Calculated properties

PBEsol gives SrCa7N4H4 [R3m] a Debye characteristic temperature from elastic data of 504.3 K and a frequency of the highest optical mode at Γ in the computed cell of 832.9 1/cm.
LDA+U predicts that ScIn3Cr2O12 [Amm2] (remark: doubtful: it includes the strain energy of another functional's geometry) has an enthalpy of mixing ΔH_mix from the I-42m end members In2CrO6 and Sc2CrO6 of 10.56 meV per atom.
r2SCAN gives a (11-20)-oriented Ru2IrCo surface [P-6m2] (4.0 Å thick film) a calculated E_g of 0.0 eV.
LDA predicts that Ge3Si2C [Cm] has a density of states within about 0.4 eV of the Fermi energy of 0.096 states/eV per atom.